Calculations on BaLa2Ru (space group R3m) with LAK yield a theoretical band gap of 0.00 eV.